Simulation summary

At the HSE06 level, S at a substitutional site in diamond cubic Si (space group Fd-3m) (charge +1, spin 1/2, about C3v symmetry, nucleus: Si with 3 Si at 2.35 Å and 1 S at 2.42 Å, 3.97 Å from the atom with the most spin) shows a net spin on the atom (in its Voronoi cell) of 0.099 electrons, a net s spin on the atom (in its PAW sphere) of 0.003 electrons and a net p spin on the atom (in its PAW sphere) of 0.033 electrons.

According to PBEsol on HSE06 geometries, a complex of Ti incorporated on the Si sublattice and the N vacancy in beta-N4Si3 (charge -3, spin 1, on the N site with 3 Si at a mean 1.74 Å, about Cs symmetry, nucleus: Si with 4 N at 1.67 to 1.77 Å, 2.95 Å from the atom with the most spin, mean of 2 alike) (remark: the ground state is unsure) has a net spin on the atom (in its Voronoi cell) of 0.029 electrons.

At the DD-PBE0 on HSE06 geometries level, a complex of N incorporated on the C sublattice and an interstitial H atom in 4H-CSi (4H polytype, charge +1, spin 1/2, on the quasi-cubic site of C, about Cs symmetry, nucleus: Si with 4 C at 1.88 to 1.90 Å, 3.94 Å from the atom with the most spin, mean of 2 alike) (remark: this charge is never the stable one) shows a net spin on the atom (in its Voronoi cell) of 0.021 electrons.

According to PBEsol on HSE06 geometries, a complex of a N-on-O antisite and the O vacancy in N2OSi2 (space group Cmc21) (charge +2, spin 1/2, about Cs symmetry, nucleus: Si with 1 O at 1.62 Å and 3 N at 1.71 to 1.73 Å, 3.88 Å from the atom with the most spin, mean of 2 alike) has a net spin on the atom (in its Voronoi cell) of 0.001 electrons.

According to PBEsol on HSE06 geometries, a complex of N incorporated on the O sublattice and P incorporated on the Si sublattice in alpha-quartz O2Si (charge -1, spin 1/2, about C1 symmetry, nucleus: Si with 4 O at 1.60 to 1.62 Å, 2.99 Å from the atom with the most spin) (remark: this charge is never the stable one) has a net spin on the atom (in its Voronoi cell) of 0.004 electrons.

At the r2SCAN on HSE06 geometries level, La incorporated on the Hf sublattice in monoclinic HfO2 (charge +2, spin 3/2, about C1 symmetry, nucleus: Hf with 7 O at 2.05 to 2.18 Å, 7.05 Å from the atom with the most spin) (remark: a lower, rearranged state exists) shows a net spin on the atom (in its Voronoi cell) of -0.020 electrons.

At the r2SCAN on HSE06 geometries level, the nitrogen–vacancy centre in cubic diamond (C) (charge -2, spin 1/2, about Cs symmetry, nucleus: C with 4 C at 1.53 to 1.55 Å, 2.45 Å from the atom with the most spin, mean of 2 alike, the lower in isotropic coupling's size of 2 such) shows a net spin on the atom (in its Voronoi cell) of 0.022 electrons.

According to r2SCAN on HSE06 geometries, a vacancy of Si next to interstitial H in zinc-blende SiGe (space group F-43m) (an ordered alloy, charge -1, spin 1, about C3v symmetry, nucleus: Ge with 4 Si at 2.40 Å, 4.06 Å from the atom with the most spin, mean of 3 alike) has a net spin on the atom (in its Voronoi cell) of 0.025 electrons.

At the r2SCAN on HSE06 geometries level, a complex of O incorporated on the N sublattice and the Al vacancy in w-AlN (charge -1, spin 1/2, about C1 symmetry, nucleus: Al with 4 N at 1.87 to 1.89 Å, 1.88 Å from the atom with the most spin) shows a net spin on the atom (in its Voronoi cell) of 0.001 electrons.